Calculated properties

rev-vdW-DF2 run on the reaction cyclo[CH2CH2CH2CH2CH2]* → cyclo[CH2CH2CH2CH2CH]* + H* on Al/Cu-terminated η2-CuAl(001) (axes b < c < a) (remark: not checked against measurements) finished: reaction energy at infinite separation of the adsorbed species = -0.10 eV
rev-vdW-DF2 run on reaction Al(N(CH3)2)(Me-amd)* → Al(N(CH3)2)* + Me-amd* on Al-terminated NiAl(100), Me-amd: N,N'-dimethylacetamidinate (remark: this method puts whole depositions too far uphill) finished: reaction energy at infinite separation of the adsorbed species = -0.22 eV
RPBE//rev-vdW-DF2 run on MoH₂* + H* -> MoH* + H₂* on Mo/Si-terminated tetragonal MoSi₂ (110) (remark: this method puts whole depositions too far uphill) finished: reaction energy at infinite separation of the adsorbed species = 0.60 eV
RPBE//rev-vdW-DF2 run on the reaction SiH2I2* → SiHI2* + H* on Si-terminated tetragonal WSi2(112) precovered with 4.0 N(CH3)2 per nm², 1.24 nm² cell (remark: not checked against measurements) finished: reaction energy at infinite separation of the adsorbed species = 0.82 eV